cubic indium oxide, Mo_In–Si_In complex, charge +2, spin 1, on the In site with 6 O at a mean 2.19 Å and the In site with 6 O at a mean 2.19 Å, about C1 symmetry, nucleus: Mo with 6 O at 1.92 to 2.27 Å, part of the defect and with the most spin / r²SCAN on HSE06 geometries (remark: not checked against measurements) / quadrupole coupling constant e²qQ/h of ⁹⁵Mo: 6.60 MHz
4H-silicon carbide, Mo_i center, 4H polytype, charge +3, spin 3/2, about C3v symmetry, nucleus: Mo with 6 C at 2.11 to 2.32 Å and 6 Si at 2.27 to 2.56 Å, part of the defect and with the most spin / DD-PBE0 on HSE06 geometries (remark: not checked against measurements; the ground state is unsure) / quadrupole coupling constant e²qQ/h of ⁹⁵Mo: -1.12 MHz